Simulation summary

- CH₄ dissociation to CH₃ + H on Mo(110) with 7.1 preadsorbed CH₃ per nm², simulation cell of 1.12 nm² in the surface plane: harmonic transition-state theory on RPBE//rev-vdW-DF2 (remark: the layer rearranges into a higher form than its reference, and a lower one may exist) log10 of the reverse rate constant in s⁻¹ at 300 °C, per site at unit coverages 4.9, log10 of the reactive sticking probability at 300 °C, assuming no blocking by the layer -18.3
- amorphous InGaZnO₄ with a surface OH concentration of 6.9 per nm², reaction O-H* + O-AlMeCl* → (O)2AlCl* + CH4 (later ligand exchange; following O-H* + AlMe2Cl → O-AlMeCl* + CH4; the grafted Al is bonded to one O and one OH of the surface), 1.16 nm² slab cell: HSE06-D3(BJ)//r2SCAN+rVV10 (remark: r2SCAN+rVV10 missed its lab check on barriers; one patch of a glass that a learned potential made) activation energy barrier (E_a) 1.33 eV, reverse barrier from the adsorbed products 0.92 eV
- reaction Sn(O₂CH)₂(g) + e⁻ → Sn(O₂CH)(g) + O₂CH⁻(g): PBE0-D3(BJ)//ωB97X-D3(BJ) (remark: not checked against measurements) thermochemical threshold at 0 K 0.73 eV
- second transition state in the aqueous cleavage of the Si-O bond of SiH(OSiH3)2-OSiH3 (a cluster model of hydrogen silsesquioxane) by H3PO4, 3 further explicit waters, etchant at 1 mol/L, associative path; at this point: Si-O breaks and H transfer: ωB97M-V/SMD//B3LYP-D4 Wiberg index of the scissile Si–O bond to the leaving group 0.42, central Si atomic charge (IAO) 1.61 e, IAO-derived partial atomic charge on the O being displaced -0.92 e
- Ru (space group P63/mmc), Ru vacancy at the coherent twin boundary on (10-11): PBEsol on r2SCAN geometries (remark: not checked against measurements) ΔE_seg (smaller-volume site in the fault plane, negative = segregation favored) -0.772 eV
- alpha-Si3N4 (space group P31c), Pd on Si's site, on the 6c site with 4 N neighbours at a mean 1.74 Å, with the pure elements as reservoirs: rev-vdW-DF2 with HSE06 band edges (remark: not checked against measurements) defect formation enthalpy with the Fermi energy at midgap 7.38 eV, preferred defect charge q with the electron chemical potential at mid-gap -1 e
- gaseous FeH2⁺, quartet, rearranged, cation of: iron dihydride: ωB97X-D3(BJ) harmonic vibrational frequency of mode 1 of 3 (ascending order) 1004 cm⁻¹, harmonic vibrational frequency of mode 2 of 3 (ascending order) 1129 cm⁻¹, harmonic vibrational frequency of mode 3 of 3 (ascending order) 3803 cm⁻¹
- conversion of the ring species cyclo[CCCH₂CH₂CCHCHCH₂]* to cyclo[CCCH₂CHCCHCHCH₂]* with release of H* onto Rh(211): rev-vdW-DF2 (remark: this method missed its lab check) E_TS − E_IS, with the adsorbed reactant as initial state 0.61 eV
- reaction Ti(N(CH3)2)2N* → Ti(N(CH3)2)2* + N* on N/Ti-terminated TiN(100): harmonic transition-state theory on r2SCAN+rVV10//rev-vdW-DF2 (remark: the same calculation in rev-vdW-DF2 missed its lab check on barriers; the program warned about an electronic state) base-10 logarithm of the forward reaction rate constant in s⁻¹ at 200 °C -21.6, base-10 logarithm of the forward reaction rate constant in s⁻¹ at 300 °C -15.5, base-10 logarithm of the forward reaction rate constant in s⁻¹ at 400 °C -11.2, log10 of the reverse rate constant in s⁻¹ at 300 °C, per site at unit coverages 10.5
- LiTaO₃ (space group No. 161), LiNbO₃-type, uniaxial tension along [0001], other stress components relaxed: RPBE (remark: past the first instability in r2SCAN) true stress at 15% elongation 21.7 GPa, true stress at 17.5% elongation 22.2 GPa, true stress at 20% elongation 22.0 GPa, true stress at 22.5% elongation 21.4 GPa
- Ti(N(CH₃)₂)2Cl₂ + AlH₂ → Ti(N(CH₃)₂)2Cl + AlH₂Cl (all species adsorbed on γ-TiAl(110), Al termination): rev-vdW-DF2 (remark: this method missed its lab check) ΔE‡ from the separately adsorbed reactants 0.55 eV
- periclase (MgO), interstitial N atom, 1E20 defects/cc, defect charge -1, free-carrier scattering off: HSE06 (partly with r2SCAN force constants) + T-matrix and Boltzmann transport (remark: the same calculation in r2SCAN missed its lab check on dopants that give free carriers; the defect's scattering is probably a little low) mean phonon scattering rate at 2 THz due solely to defect-induced IFC changes 6.7 ns⁻¹, mean phonon scattering rate at 3 THz due solely to defect-induced IFC changes 38 ns⁻¹, mean phonon scattering rate at 4 THz due solely to defect-induced IFC changes 95 ns⁻¹, mean phonon scattering rate at 6 THz due solely to defect-induced IFC changes 200 ns⁻¹, mean phonon scattering rate at 8 THz due solely to defect-induced IFC changes 190 ns⁻¹, mean phonon scattering rate at 12 THz due solely to defect-induced IFC changes 220 ns⁻¹
- non-polar Pbcn phase of Hf₀.₅Zr₀.₅O₂ with 9.38% of the cations replaced by Ti, fully relaxed, single Zr₁₅Hf₁₄Ti₃O₆₄ SQS: r2SCAN+rVV10 CN_eff(O) 2.9, mean interatomic distance from O to its bonded neighbors 2.072 Å
- an isolated pair of neutral Be and Nb atoms, lowest electronic state found, relative to the separate atoms: scalar-relativistic r2SCAN (remark: not checked against measurements) interaction energy ΔE_int at 0.35 Å 1008.1 eV, interaction energy ΔE_int at 0.4 Å 715.1 eV, interaction energy ΔE_int at 0.45 Å 517.8 eV, interaction energy ΔE_int at 0.5 Å 383.2 eV, interaction energy ΔE_int at 0.6 Å 222.8 eV, interaction energy ΔE_int at 0.7 Å 136.6 eV
- 4H-SiC (space group P63mc), interstitial N next to interstitial O, 4H polytype, charge +1, Cs symmetry, local vibrational mode: the highest of 5 found about its light atoms: RPBE at r2SCAN's lattice harmonic frequency ω 1313 cm⁻¹
- V_O near the SiO₂/Si₃N₄ interface, at a depth of 0.4 Å in amorphous Si₃N₄ from interface 2, 2-fold coordinated by Si: HISS (remark: one site in one model; a metastable level in HSE06; the same calculation in HSE06 missed its lab check) Fermi level above the amorphous Si₃N₄ VBM at which charge states +2 and +1 have equal formation energy 1.63 eV
- isolated slab with 3 metal-atom layers built from bulk antipolar Pbca ZrO₂ in the (011) orientation, Miller indices referred to a 10.1 × 5.3 × 5.1 Å cell, clean surface: HSE06 on r2SCAN+rVV10 geometries (remark: not checked against measurements; the film left that phase as it relaxed, and what it became depends on the search; the k-mesh can miss a band edge) ionization energy averaged over both surfaces 7.90 eV, electron affinity averaged over both surfaces 2.50 eV, calculated bandgap (counting any surface states) 5.41 eV
- HfO₂, O primary knock-on atom (PKA), monoclinic baddeleyite structure, axes a < b < c, β = 99°, bonded to 3 Hf, 192-atom cell at 0 K, kicked along [-1 -0.35 0.36], 68° from pointing at a bonded neighbour, on a line that passes 0.8 Å from the Hf atom 3.5 Å ahead: r2SCAN molecular dynamics (remark: this method missed its lab check in oxides; from the kinematics of one head-on collision with a free atom) threshold H ion energy for any lasting displacement damage 153 eV, threshold He ion energy for any lasting displacement damage 53.4 eV, threshold B ion energy for any lasting displacement damage 35.5 eV, threshold F ion energy for any lasting displacement damage 34.5 eV, threshold Ar ion energy for any lasting displacement damage 41.9 eV, threshold As ion energy for any lasting displacement damage 59.0 eV
- otherwise bare GaAs(110), reaction H* + H* → H2(g) (recombinative desorption) at two top atoms that surface each other across a trough (Ga-H and As-H), 1.35 nm² slab cell: ωB97M-V//r2SCAN+rVV10 (remark: not checked against measurements) ΔE_rxn (separated products) -0.19 eV, surface reaction energy excluding product desorption -0.30 eV, E_des (product) 0.12 eV
- 8-formula-unit SrTiO₃ perovskite supercell with 1 Y substituted for Ti and 1 F for O, zero-stress geometry in P1, lowest-energy atomic arrangement found, axes chosen so that a_pc ≤ b_pc ≤ c_pc: DFT-PBEsol (remark: not checked against measurements; the cell is polar, so this may be a frozen ferroelectric's response; omits the quantum motion that keeps real SrTiO3 non-polar; includes local shifts around the defects) polarization P from ionic displacements and formal charges 21.5 μC/cm²
- amorphous oxide with a metal composition of In:Ga:Zn = 1:3:6, Zn atom (bonded to 4 O at 1.91 to 2.05 Å) (the lower in coupling of 2 such), pristine structure from quench run 4: HSE06 on r2SCAN geometries (remark: such values missed their lab check; a learned potential made the glass) ⁶⁷Zn NMR quadrupolar coupling parameter C_Q 13.2 MHz
- gas-phase dissociative ionization e⁻ + SiCpCl → SiCp⁺ + Cl + 2 e⁻: ωB97M-V//ωB97X-D3(BJ) (remark: not checked against measurements) thermochemical threshold at 0 K 9.39 eV
- zinc-blende Si₀.₅Ge₀.₅, Se atom occupying a Si lattice site, ordered alloy, lowest-energy configuration for each charge state: DD-r2SCAN (remark: not checked against measurements) principal value of the isotropic elastic dipole tensor, P, for q = 0 (positive = expansive) 5.0 eV
- rhombohedral LiNbO₃ (space group No. 161), W atom occupying a Li lattice site: DFT-HSE06 nearest-neighbor W-O distance (charge state +5) 1.84 Å, off-centre displacement of the W atom at charge +5 0.11 Å, nearest-neighbor W-O distance (charge state +4) 1.83 Å, off-centre displacement of the W atom at charge +4 0.13 Å, nearest-neighbor W-O distance (charge state +3) 1.85 Å, off-centre displacement of the W atom at charge +3 0.33 Å
- OH on Se's site in free-standing monolayer InSe: rev-vdW-DF2 (remark: not checked against measurements) formation energy when neutral (from O2 gas, H2 gas and solid Se) -1.01 eV
- reaction [Cu(C₃H₄N₂)(H₂O)₂]⁺ ⇌ [Cu(C₃H₄N₂)(OH)] + H₂O + H⁺ in aqueous solution, ligand, in any protonation state: imidazole: PBE0-D3(BJ)/SMD//B3LYP-D4 with no outer waters and a literature proton hydration energy (remark: the same calculation in ωB97M-V/SMD missed its lab check; the method's mean absolute error on like measurements is 4.1 log units) pKa (25 °C) 7.7
- a-HfO₂ on a-InGa₃Zn₂O₈, O atom (bonded to 2 Ga at 1.81 to 1.88 Å and 1 Zn at 1.93 Å; 3.2 Å from the defect's centre; 5.6 Å into the amorphous InGa3Zn2O8 from the interface) at an O vacancy with added N (charge -1; 6.2 Å into the amorphous InGa3Zn2O8 from the interface) in a stack: PBEsol ΔSCF on HSE06 geometries (remark: atoms' shifts narrowly missed their lab check; one small model of the interface; includes a wider rearrangement of the stack) O 1s core-level shift relative to the same atom in the defect-free structure -0.32 eV, O 1s chemical shift due to initial-state effects, relative to the same atom in the defect-free system -0.33 eV, O 1s ΔBE, final-state part (with defect minus without, same atom) 0.01 eV
- TiO2 (space group P42/mnm), cleavage on the (110) plane, rutile-type structure, cut between atomic planes 0.71 Å apart, with O outermost on both sides: DFT-r2SCAN (remark: on a k-mesh that may miss the band edges) calculated energy gap E_g after rigid separation to a large distance 1.49 eV
- 4-layer stack of H-MoTe2 in AbA BcB CbC BcB stacking, bottom-up stacking notation, uppercase anions: r2SCAN+rVV10 in-plane lattice constant held at the single-layer value 3.536 Å
- polar Pca2₁ phase of HfO₂ with 6.25 cat.% Gd and compensating vacancies on 1.56% of O sites, (111) layer biaxially strained by +1%, one Hf₃₀Gd₂O₆₃ quasirandom cell, no configurational averaging: DFT (LDA) (remark: not checked against measurements) average clamped static dielectric constant 22.5, low-frequency dielectric constant along the growth direction at constant strain 21.7, average high-frequency dielectric constant ε_∞ 5.10, static dielectric constant along the long a axis at fixed strain 19.7, low-frequency dielectric constant along [010], clamped cell 24.3, ε_cc(0) at fixed strain, c being the polar axis 23.5
- isolated neutral Li–Ni diatomic system, lowest-energy state found, with respect to the isolated atoms: scalar-relativistic MP2 (remark: not checked against measurements; less sure, as one determinant describes the pair poorly) interaction energy ΔE_int at 1 Å 11.99 eV, interaction energy ΔE_int at 1.1 Å 7.777 eV, interaction energy ΔE_int at 1.2 Å 5.173 eV
- reaction Ir(CH2CHCHCH2)Cp(g) + 9 (CH3)2NNH2(g) → Ir(s) + 9 CH3NCH2(g) + 9 HCN(g) + 29/2 H2(g): RPBE//rev-vdW-DF2 (remark: this method missed its lab check, putting depositions too far uphill) electronic contribution to the reaction energy 11.25 eV, free energy change of the reaction at 200 °C, 1 bar of each gas -8.66 eV, free energy change of the reaction at 300 °C, 1 bar of each gas -11.93 eV, free energy change of the reaction at 400 °C, 1 bar of each gas -15.25 eV